First-principles data

Compound	Space group	System	Functional	Result
BiYSe₂F₂	Pm	-	vdW-DF3-opt1	volume 20.0 Å³ per atom
LuRb₃Cl₆	R3̄	-	r²SCAN	formation energy from the elements -2.43 eV per atom
Zr₂GeC	R3m	-	MACE-MPA-0 (machine-learned potential)	volume 16.5 Å³ per atom
MgCd3Sn2O8	R-3m	-	r²SCAN	volume 13.2 Å³ per atom
CuPd₂V	P4/mmm	-	LDA	volume 13.0 Å³ per atom
GaW	Cmcm	-	PET-MAD-S 1.6 (machine-learned potential)	formation energy from the elements 0.19 eV per atom
InHf₃	Pm3̄n	-	HSE06	near-Fermi-level density of states (DOS, window half-width ≈ 0.2 eV) 0.590 states/eV per atom
HfNa₂O₃	C2/c	-	r2SCAN+D3(BJ)	formation energy from the elements -2.79 eV per atom
ScInS3	R3c	-	PBEsol	calculated electronic band gap 1.71 eV
CdZn₂O₃	Cmc2₁	-	HSE06	calculated electronic band gap 1.87 eV
Ir₂Na	Fd3̄m	in the NaPt₂ lattice	HSE06	near-Fermi-level density of states (DOS, window half-width ≈ 0.2 eV) 0.638 states/eV per atom
Be2SnGeP2As2	C2	-	SG4	formation energy from the elements -0.17 eV per atom
Ta₂La₄Na₂S₁₁O	P1	-	PBEsol	lowest Γ-point phonon frequency excluding acoustic modes (imaginary reported as negative) 42.48 cm-1; mean electronic dielectric constant ε_∞ 8.243; long-wavelength refractive index n_∞ averaged over polarisation directions 2.871
RuW₂	P4/mmm	-	HSE06	near-Fermi-level density of states (DOS, window half-width ≈ 0.2 eV) 0.892 states/eV per atom
TlNaTe₂	P4̄m2	-	PET-MAD-S 1.6 (machine-learned potential)	volume 39.6 Å³ per atom
Pb₂Ta₂CGe₃	Pmm2	-	r²SCAN	lowest Γ-point phonon frequency excluding acoustic modes (imaginary reported as negative) -99.17 cm-1
Sn₂ZrS₅Se	P3m1	-	rVV10	formation energy from the elements -0.86 eV per atom
Li2ScYSe4	P2/m	-	r²SCAN	density ρ 4.389 g/cm3; mean distance to the closest neighbouring atom 2.768 Å; lattice parameter a 6.839 Å; unit-cell parameter b 3.963 Å; lattice constant c 6.865 Å; β (conventional cell) 109.5 degrees
Ta₂SrS₄O₂	C2	-	RS-DDH	calculated electronic band gap 2.84 eV
Ru₂LaSb₂	I4/mmm	-	MS-PBEl	formation energy from the elements -0.57 eV per atom
Sn₂Al₃RuY₃	P6̄2m	-	rev-vdW-DF2	formation energy from the elements -0.71 eV per atom
Al₂CuCo	Imm2	-	r²SCAN	volume 12.2 Å³ per atom
B2 AlRu	-	-4.5% [111] uniaxial strain, lateral dimensions fixed	HSE06	lowest Γ-point phonon frequency excluding acoustic modes (imaginary reported as negative) 322.5 cm-1
ordered Hf₀.₅Ti₀.₅Zn	P4mm	-	PBEsol	lowest Γ-point phonon frequency excluding acoustic modes (imaginary reported as negative) 103.3 cm-1